DFT results

Calculations on the lithium–titanium complex (Li_Ga–Ti_Ga) in β-Ga2O3 (charge 0, spin 1/2, on the Ga site with 4 O at a mean 1.84 Å and the Ga site with 6 O at a mean 2.00 Å, about C1 symmetry, nucleus: O with 3 Ga at 1.85 to 2.00 Å, 2.51 Å from the atom with the most spin) with DD-PBE0 on HSE06 geometries yield a ¹⁷O isotropic hyperfine coupling constant of -32.1 MHz, a ¹⁷O anisotropic HFCC A_aniso (A∥ = A_iso + 2A_aniso) of -21.1 MHz, a ¹⁷O nuclear quadrupole coupling e²Qq/h of 3.63 MHz and a spin-up minus spin-down electron count in the atom's Voronoi cell of 0.118 electrons.